Computed values

* bare TiO₂ anatase (101) surface, surface Ti atom (bonded to 3 O, and to N of the adsorbate; 0.9 Å above the adsorbate-free surface's top heavy atom) beside the adsorbed product of the step Hf(NMe2)3* → Hf(NMe2)2* + NMe2* (earlier: Hf(NMe2)4 dissociates at its bond to NMe2), adsorption density 0.86 nm⁻²: PBEsol ΔSCF on r²SCAN+rVV10 geometries (remark: its lab check passed, but had no case like this; the product may have lower forms; less sure, as electrons probably drifted into a level that the hole pulls down; less sure for a transition metal in a compound) Ti 2p3/2 binding energy shift relative to the substrate peak -1.06 eV